First-principles data

Q: What does r²SCAN+U give for K2RaMnV2O8 (P-3m1)?
A: The net moment is 0.36 μB per atom.

Task: estimate the HSE06 result for monoclinic rubidium cadmium oxide (Rb<sub>2</sub>Cd<sub>3</sub>O<sub>4</sub>) (C2/c).
Answer: theoretical least direct gap 2.06 eV and theoretical band gap with spin-orbit coupling 2.06 eV

Q: What does r²SCAN+rVV10 give for RbNiPS4 (I4/mcm)?
A: The field gradient Vzz (Rb) is 3.08 ×10²¹ V/m², the field gradient's asymmetry (Rb) is 0.00, the quadrupole coupling size (Rb) is 9.93 MHz, the highest NQR line (Rb) is 4.97 MHz, the field gradient Vzz (Ni) is -19.3 ×10²¹ V/m² and the field gradient's asymmetry (Ni) is 0.05.

Q: What does HSE06 give for orthorhombic magnesium tin oxide (MgSnO<sub>3</sub>) (Pnma)?
A: The theoretical least direct gap is 4.01 eV, the theoretical band gap with spin-orbit coupling is 3.99 eV and the theoretical least direct gap with spin-orbit coupling is 4.01 eV.
Experimentally, MgSnO3 (phase not stated) has an optical gap of 3.38 eV (film, direct allowed, spray-deposited from 1:1 Mg:Sn solution, annealed at 500 C, Tauc plot).

Task: estimate the r²SCAN+U result for monoclinic rubidium lead plutonium bromide (Rb<sub>2</sub>PbPuBr<sub>8</sub>) (P2/m).
Answer: magnetisation 0.094 T

Task: estimate the r²SCAN+U+rVV10 result for monoclinic manganese titanium oxide (Mn<sub>2</sub>TiO<sub>6</sub>) (C2/m).
Answer: mean Bader basin volume (Mn) 6.8 Å³, mean Bader basin volume (Ti) 6.8 Å³ and mean Bader basin volume (O) 12.7 Å³

Task: estimate the r2SCAN result for BaZn2Ga6 (P4/mmm).
Answer: quadrupole coupling size (Zn) 11.0 MHz and highest NQR line (Zn) 3.30 MHz

Q: What does r²SCAN+U give for rhombohedral ZnTiWP<sub>3</sub>O<sub>12</sub> (R3c)?
A: The elastic constant (C11) is 205 GPa, the elastic constant (C12) is 129 GPa, the elastic constant (C13) is 105 GPa, the elastic constant (C33) is 162 GPa, the elastic constant (C44) is 36.0 GPa and the elastic constant (C14) is 0.5 GPa.